Simulation summary

HSE06 on r2SCAN geometries gives an O atom (bonded to 3 Ga; to 4 Ga without the defect; 2.32 Å from the defect) at an O vacancy (charge 0; the missing O was bonded to 3 Ga; nearest metals Ga at 1.7 Å, Ga at 1.7 Å, Ga at 2.1 Å, Ga at 3.1 Å and Ga at 3.2 Å) in amorphous Ga2O3 (remark: such values missed their lab check; a learned potential made the glass) an oxygen-17 quadrupolar coupling C_Q of 4.63 MHz.
PW6B95-D3(BJ)//ωB97X-D3(BJ) gives the silyl-transfer reaction Nb(CH3)3Cl2 + Si2H6 → Nb(SiH3)(CH3)2Cl2 + SiH3CH3 in the gas phase (remark: not checked against measurements) an enthalpy of activation at 298 K (singlet pathway, from separated reactants) of 99.2 kJ mol⁻¹.